Relaxed structures from a DFT study of a C vacancy near the interface of nitrided SiO2 on the polar faces of 4H-SiC

They can include metastable forms and reference structures, such as a clean host or a free molecule. Learned potentials proposed many of the starting structures, and made any amorphous part.

A periodic cell (C165H6N26O124Si244, charge +1, net moment 1 μB), relaxed in HSE06:
565
Lattice="10.6704 11.089 0 -11.524 11.089 0 -0.4669 -0.38 26.8402" pbc="T T T"
C -3.526 11.786 0.554
C 7.562 11.788 0.56
C 3.293 7.293 0.723
C 0.208 7.945 0.704
C 1.606 13.15 0.733
C -9.488 13.153 0.727
C 2.862 18.382 0.706
C -0.222 19.035 0.698
C -0.966 2.938 0.821
C -4.758 6.518 0.767
C -1.392 14.03 0.82
C -5.183 17.604 0.775
C 1.217 5.06 0.891
N -2.72 8.785 0.915
N 8.374 8.786 0.917
N -5.689 9.567 0.895
N 5.406 9.565 0.901
N -0.55 10.969 0.924
N 10.545 10.97 0.922
N -6.515 12.466 0.949
C 0.788 16.15 0.886
N -1.847 5.823 1.036
N -8.645 10.25 0.965
N 2.451 10.248 0.973
N 4.581 12.465 0.954
N -4.427 14.698 0.998
N 6.671 14.697 0.997
N -7.328 15.374 1.004
N 3.769 15.373 1
N -2.276 16.915 1.037
Si -6.07 7.855 1.304
Si 5.03 7.854 1.313
Si -1.049 9.287 1.318
Si -3.99 10.007 1.274
Si 7.104 10.007 1.278
Si -1.791 12.223 1.327
Si 9.303 12.222 1.327
Si 1.565 19.64 1.349
Si -1.477 20.377 1.318
Si 0.768 3.332 1.444
Si -3.05 7.076 1.424
Si 1.993 8.55 1.358
Si -6.957 10.758 1.385
Si 4.14 10.758 1.389
Si -9.945 11.415 1.375
Si 1.152 11.414 1.38
Si -4.837 12.99 1.364
Si 6.257 12.99 1.37
Si -7.761 13.678 1.386
Si 3.334 13.678 1.385
Si 0.34 14.423 1.443
Si 2.52 16.608 1.443
Si -3.477 18.166 1.429
Si -2.32 4.135 1.454
Si 2.948 5.517 1.451
Si -0.16 6.249 1.491
Si -2.748 15.226 1.454
Si -5.68 15.867 1.461
Si 5.417 15.867 1.455
Si -0.588 17.34 1.487
C -6.105 7.774 3.217
C 4.993 7.773 3.225
C -0.972 9.239 3.229
C -3.968 10.03 3.202
C 7.128 10.029 3.206
C -1.841 12.223 3.229
C 9.255 12.222 3.232
C 1.563 19.586 3.245
C -1.4 20.328 3.229
C 0.746 3.333 3.312
C -2.266 4.087 3.32
C 2.882 5.565 3.318
C -0.12 6.288 3.341
C -3.12 7.057 3.298
C 1.991 8.498 3.253
C -6.956 10.733 3.269
C 4.141 10.733 3.274
C -9.947 11.469 3.266
C 1.151 11.469 3.269
C -4.813 12.944 3.257
C 6.284 12.945 3.26
C -7.812 13.68 3.28
C 3.286 13.682 3.278
C 0.319 14.425 3.309
C -2.694 15.178 3.319
C -5.669 15.918 3.325
C 5.429 15.918 3.32
C 2.454 16.655 3.311
C -0.548 17.378 3.337
C -3.547 18.147 3.302
Si 0.298 1.604 3.897
Si 2.453 3.829 3.929
Si -0.551 4.56 3.937
Si -3.542 5.329 3.935
Si 4.583 6.063 3.924
Si 1.59 6.787 3.925
Si -1.41 7.539 3.919
Si -4.401 8.299 3.872
Si 6.697 8.299 3.879
Si -7.39 9.006 3.876
Si 3.709 9.006 3.88
Si 0.72 9.74 3.886
Si -2.261 10.487 3.857
Si 8.836 10.487 3.86
Si -5.249 11.23 3.89
Si 5.85 11.23 3.892
Si -8.239 11.958 3.905
Si 2.859 11.961 3.904
Si -0.129 12.696 3.894
Si -3.118 13.442 3.901
Si 7.979 13.441 3.904
Si -6.097 14.178 3.911
Si 5 14.179 3.911
Si 2.026 14.92 3.925
Si -0.978 15.651 3.935
Si -3.969 16.419 3.938
Si 4.155 17.153 3.918
Si 1.162 17.877 3.921
Si -1.837 18.628 3.921
Si 0.293 20.828 3.885
C 0.296 1.606 5.79
C 2.445 3.836 5.813
C -0.551 4.569 5.817
C -3.543 5.325 5.815
C 4.577 6.064 5.811
C 1.585 6.792 5.815
C -1.412 7.538 5.806
C -4.406 8.283 5.781
C 6.689 8.283 5.789
C -7.391 9.003 5.784
C 3.708 9.005 5.788
C 0.723 9.738 5.784
C -2.264 10.48 5.764
C 8.831 10.479 5.767
C -5.252 11.227 5.79
C 5.849 11.228 5.792
C -8.238 11.962 5.798
C 2.861 11.964 5.797
C -0.132 12.7 5.784
C -3.116 13.441 5.793
C 7.982 13.44 5.797
C -6.095 14.183 5.8
C 5.004 14.183 5.8
C 2.018 14.924 5.809
C -0.98 15.66 5.813
C -3.971 16.415 5.817
C 4.15 17.152 5.805
C 1.157 17.88 5.81
C -1.842 18.627 5.807
C 0.296 20.824 5.783
Si 0.733 3.333 6.414
Si -2.268 4.084 6.412
Si 2.873 5.564 6.425
Si -0.131 6.304 6.416
Si -3.123 7.049 6.422
Si -6.107 7.784 6.422
Si 4.989 7.785 6.428
Si 2.005 8.516 6.424
Si -0.984 9.259 6.412
Si -3.973 9.999 6.407
Si 7.125 9.999 6.415
Si -6.96 10.727 6.415
Si 4.143 10.733 6.411
Si -9.946 11.457 6.402
Si 1.149 11.466 6.393
Si -1.839 12.2 6.394
Si 9.259 12.197 6.399
Si -4.821 12.948 6.419
Si 6.277 12.949 6.423
Si -7.799 13.688 6.416
Si 3.299 13.691 6.415
Si 0.305 14.427 6.41
Si -2.695 15.174 6.411
Si -5.675 15.912 6.429
Si 5.422 15.913 6.427
Si 2.446 16.653 6.42
Si -0.56 17.394 6.416
Si -3.551 18.139 6.428
Si 1.577 19.601 6.427
Si -1.411 20.346 6.418
C 0.732 3.334 8.298
C -2.274 4.09 8.286
C -5.254 4.821 8.317
C 2.874 5.566 8.31
C -0.134 6.311 8.298
C -3.119 7.043 8.317
C -6.109 7.776 8.315
C 4.982 7.779 8.328
C -9.097 8.509 8.326
C 2.002 8.521 8.33
C -0.982 9.262 8.311
C -3.976 9.994 8.302
C 7.118 9.993 8.312
C -6.962 10.725 8.313
C 4.142 10.732 8.306
C -9.945 11.45 8.283
C 1.149 11.465 8.271
C -1.84 12.195 8.273
C 9.256 12.19 8.279
C -4.822 12.951 8.309
C 6.274 12.951 8.316
C -7.795 13.691 8.295
C 3.304 13.694 8.296
C 0.303 14.431 8.293
C -2.703 15.18 8.284
C -5.682 15.911 8.32
C 2.447 16.652 8.3
C -0.568 17.399 8.293
C -3.553 18.134 8.324
C -1.413 20.348 8.313
Si -1.011 2.834 8.864
Si -3.971 3.592 8.938
Si 1.159 5.091 8.891
Si -1.832 5.804 8.934
Si -4.829 6.545 8.946
Si 0.287 8.025 8.944
Si -2.694 8.771 8.932
Si 8.405 8.771 8.945
Si -5.682 9.493 8.944
Si 2.432 10.262 8.92
Si -11.646 10.98 8.935
Si -0.549 10.99 8.923
Si -3.543 11.718 8.929
Si 7.553 11.716 8.937
Si -6.53 12.451 8.937
Si 4.566 12.456 8.944
Si -9.492 13.161 8.885
Si 1.602 13.178 8.879
Si -1.437 13.93 8.863
Si -4.398 14.68 8.936
Si 0.731 16.19 8.89
Si -2.264 16.895 8.937
Si 6.262 6.546 8.954
Si -7.813 7.278 8.959
Si 3.278 7.283 8.961
Si 5.412 9.497 8.953
Si -8.672 10.232 8.954
Si -7.383 15.412 8.951
Si 3.713 15.418 8.951
Si -0.141 19.11 8.954
C -1.021 2.828 10.712
C -9.482 13.146 10.744
C 1.611 13.173 10.741
C -1.447 13.927 10.712
C -3.964 3.594 10.834
C 1.162 5.096 10.755
C -1.817 5.802 10.84
C -4.823 6.541 10.843
C -2.69 8.776 10.824
C 8.401 8.777 10.84
C -5.687 9.478 10.845
C 2.422 10.275 10.819
C -11.64 10.987 10.84
C -0.542 10.998 10.83
C -3.541 11.72 10.826
C 7.549 11.716 10.835
C -6.534 12.447 10.831
C 4.556 12.449 10.848
C -4.393 14.684 10.831
C 0.731 16.204 10.751
C -2.266 16.892 10.841
C 6.251 6.547 10.856
C -7.821 7.268 10.867
C 3.248 7.286 10.904
C 0.283 8.026 10.878
C 5.396 9.481 10.862
C -8.679 10.222 10.865
C -7.384 15.415 10.86
C 3.714 15.417 10.861
C -0.156 19.106 10.863
Si 0.724 3.317 11.135
Si 0.295 14.436 11.138
Si -1.398 1.134 11.431
Si -2.236 4.059 11.431
Si -3.108 7.044 11.432
Si 1.98 8.574 11.368
Si -1 9.288 11.447
Si -3.985 9.997 11.445
Si -1.825 12.238 11.427
Si -4.83 12.958 11.436
Si 6.264 12.958 11.442
Si -2.667 15.153 11.437
Si -3.551 18.137 11.442
Si -5.238 4.819 11.48
Si 2.831 5.521 11.495
Si -0.108 6.265 11.491
Si -6.115 7.747 11.495
Si 4.964 7.756 11.512
Si -9.12 8.49 11.488
Si 7.106 9.995 11.459
Si -6.962 10.718 11.459
Si 4.129 10.722 11.481
Si -9.94 11.473 11.499
Si 1.15 11.514 11.474
Si -7.823 13.675 11.454
Si 3.271 13.692 11.464
Si -5.666 15.904 11.481
Si 2.41 16.631 11.494
Si -0.558 17.369 11.492
Si -1.417 20.366 11.476
C 0.722 3.292 12.859
C 0.297 14.427 12.862
O 1.965 8.885 13.11
C -1.389 1.153 13.327
C -2.206 4.036 13.348
C -3.087 7.051 13.296
C -3.987 9.999 13.33
C 7.079 9.995 13.347
C -6.96 10.691 13.348
C -1.803 12.257 13.325
C -4.844 12.962 13.304
C 6.233 12.956 13.311
C -3.56 18.145 13.308
C -5.197 4.825 13.393
C 2.844 5.403 13.419
C -0.11 6.227 13.445
C -6.128 7.712 13.419
C 4.886 7.701 13.446
C -9.138 8.477 13.372
C -0.982 9.298 13.351
C 4.089 10.671 13.402
C -7.832 13.659 13.361
C 3.249 13.699 13.375
C -2.628 15.133 13.354
C -5.621 15.903 13.394
C 2.388 16.589 13.433
C -0.571 17.343 13.447
C -1.43 20.394 13.384
C -9.94 11.486 13.488
C 1.149 11.533 13.478
Si 0.34 1.802 13.882
Si -2.709 2.342 13.912
Si 2.208 3.651 13.869
Si -0.388 4.333 13.886
Si -3.439 5.324 13.917
Si -1.404 7.561 13.949
Si -7.42 8.969 13.932
Si 8.782 10.54 13.943
Si -2.304 10.554 13.933
Si -5.272 11.239 13.941
Si -0.09 12.949 13.883
Si -3.126 13.441 13.921
Si 1.771 14.828 13.884
Si -0.812 15.477 13.894
Si -3.866 16.41 13.926
Si -4.394 8.256 13.965
Si 6.658 8.258 13.981
Si 3.587 8.925 14.049
Si 0.674 9.806 13.986
Si 5.803 11.234 13.96
Si -8.191 11.945 14.003
Si 2.894 11.986 14.019
Si -6.106 14.196 13.988
Si 4.985 14.213 13.993
Si -1.869 18.67 13.96
Si 4.548 5.917 14.06
Si -6.551 5.955 14.06
Si -10.394 9.729 14.068
Si 1.13 17.822 14.091
Si 1.565 6.423 14.245
C 0.726 3.26 15.174
C 0.293 14.388 15.177
H -4.366 8.257 15.444
O -2.722 2.191 15.546
O -3.148 5.453 15.527
H 6.665 8.255 15.462
O -3.563 16.533 15.535
O -7.627 8.941 15.552
N 0.821 9.248 15.62
O -2.55 10.73 15.563
O 8.533 10.736 15.573
O -7.885 12.046 15.623
O 3.201 12.048 15.642
O -3.137 13.269 15.558
O 4.553 5.671 15.701
N -1.551 7.742 15.658
N -5.225 11.495 15.68
N 5.86 11.493 15.7
N -6.157 14.187 15.747
O 4.124 16.756 15.698
N -2.037 18.863 15.67
N 4.938 14.189 15.752
N 0.288 20.513 15.811
N 1.205 17.892 15.87
N 1.665 6.53 15.962
Si 2.237 8.231 15.979
Si -3.604 11.833 16.184
Si 7.489 11.85 16.185
H 0.715 3.227 16.261
Si -8.982 8.45 16.298
Si -6.47 12.546 16.288
Si 4.621 12.558 16.3
H 0.274 14.355 16.264
Si -2.12 6.31 16.431
Si -2.527 17.397 16.429
Si -0.509 8.706 16.638
O -0.792 5.392 16.75
Si -6.504 15.575 16.741
Si 4.59 15.582 16.741
O -1.151 16.53 16.682
Si -1.063 19.861 16.699
Si 0.583 6.133 17.248
Si 0.185 17.349 17.182
O 2.785 8.472 17.48
O -4.957 5.167 17.708
O -2.891 6.808 17.727
O 0.103 7.628 17.685
O -1.083 9.742 17.723
O -5.394 16.265 17.709
O -0.407 18.772 17.718
O -8.539 8.488 17.827
O -3.605 11.931 17.762
O 7.513 12.002 17.754
O -7.589 15.014 17.844
O 3.504 15.02 17.847
O -3.277 17.828 17.76
O -1.777 20.771 17.832
O -6.615 12.601 17.9
O 4.476 12.605 17.912
Si -4.215 6.348 18.521
Si -4.629 17.428 18.53
O 0.729 16.749 18.608
O 1.113 5.543 18.667
O -5.146 7.657 18.693
O 6 7.68 18.679
O 0.358 0.608 18.767
Si -7.507 13.669 18.761
Si 3.559 13.67 18.757
O -0.243 11.821 18.938
O 2.073 13.062 18.912
Si 2.501 8.864 19.038
O 1.94 10.382 19.014
O -8.985 13.076 18.985
Si -1.048 10.427 19.189
Si -3.884 11.383 19.248
Si -1.481 21.571 19.202
O -5.119 10.327 19.295
O 6.115 10.35 19.269
Si 7.241 11.516 19.258
Si -8.625 8.853 19.384
O -8.964 10.429 19.478
Si 1.287 11.794 19.485
Si -9.775 11.825 19.587
Si -5.565 8.819 19.74
O 3.941 8.907 19.747
Si 5.543 8.879 19.67
O -2.56 10.577 19.651
O 1.535 7.823 19.842
O 8.639 10.945 19.778
O -3.622 5.818 19.916
O -4.079 16.892 19.942
Si 0.708 6.409 20.015
O -7.147 8.708 20.003
Si 0.255 17.46 20.032
O -0.933 6.259 20.137
O 6.981 12.853 20.115
O -1.379 17.291 20.121
O 0.994 18.922 20.087
O -3.993 12.711 20.153
O -6.864 13.875 20.217
O 4.16 13.857 20.233
O -0.337 9.768 20.532
O -0.795 20.912 20.552
Si -2.706 16.57 20.742
Si -2.267 5.533 20.753
O -2.57 14.942 20.799
O -2.157 3.903 20.862
O -4.832 8.47 21.127
O 6.084 8.499 21.132
O 1.177 11.8 21.112
O -10.16 11.993 21.163
Si -3.18 2.726 21.326
Si -3.55 13.754 21.317
O 1.227 5.804 21.416
O 0.764 16.751 21.4
Si -6.358 13.694 21.738
Si 4.701 13.698 21.746
Si 0.274 10.622 21.798
Si -10.905 10.697 21.827
O -4.925 14.438 21.851
O 6.112 14.487 21.872
O 7.59 10.407 22.112
O -2.515 6.126 22.223
O -3.433 10.431 22.154
O -6.063 12.157 22.162
O 5.035 12.168 22.181
O -2.941 17.128 22.23
O -2.469 1.83 22.476
Si -4.437 9.218 22.485
Si 6.58 9.209 22.477
O -2.824 12.937 22.512
O -0.939 11.175 22.691
O -0.6 0.034 22.77
O 1.253 9.857 22.838
O -9.832 9.955 22.789
O -7.478 14.219 22.761
O 3.574 14.206 22.767
Si 1.322 5.822 23.02
Si -2.489 11.427 22.994
Si 8.512 11.408 22.974
Si 0.872 16.865 23.005
O -5.734 9.811 23.234
O 7.344 8.124 23.345
O 5.348 9.827 23.309
O -3.714 8.169 23.431
O 1.88 4.39 23.475
Si -3.348 6.613 23.496
O 2.361 6.952 23.498
Si -6.209 11.315 23.534
O 1.42 15.454 23.534
Si -3.784 17.671 23.473
O 1.921 18.002 23.459
Si 4.858 11.338 23.56
O -4.688 5.727 23.686
O -5.117 16.78 23.695
O -0.07 6.111 23.774
O -0.51 17.201 23.759
O -7.766 11.295 23.88
O 3.289 11.307 23.851
Si 3.209 3.676 24.02
Si 2.771 14.756 24.043
Si -9.05 10.373 24.152
Si 2.04 10.355 24.174
O 8.141 11.092 24.535
O -2.836 11.114 24.563
O -6.513 7.329 24.697
O 4.611 7.328 24.721
O 4.198 4.697 24.787
Si -5.799 5.879 24.838
O -2.442 6.537 24.81
Si -8.109 7.529 24.798
Si 3.019 7.548 24.833
O -5.34 11.93 24.775
O 5.689 11.981 24.815
O 3.779 15.783 24.778
O -2.876 17.655 24.791
Si 5.306 5.867 24.851
O -8.548 9.058 24.918
O 2.598 9.082 24.973
Si -0.962 6.047 25.12
O -9.991 11.245 25.125
O 1.088 11.237 25.129
O 2.232 13.637 25.082
O -8.88 13.652 25.051
Si -1.4 17.148 25.108
O -0.043 2.171 25.232
O -0.464 13.276 25.233
O -2.811 2.351 25.364
O -3.236 13.45 25.366
O -1.119 4.469 25.495
Si -3.883 11.941 25.51
Si 7.166 11.952 25.517
O -1.562 15.573 25.491
Si 1.439 1.671 25.685
Si 1.01 12.755 25.693
Si -1.357 2.908 25.843
Si -1.782 14.01 25.842
O 2.114 17.814 26.142
O -0.728 18.233 26.147
O -4.986 5.882 26.227
O 2.554 6.727 26.159
O -0.291 7.137 26.154
O -5.406 16.952 26.239
H 0.79 4.687 26.642
H 0.358 15.778 26.636
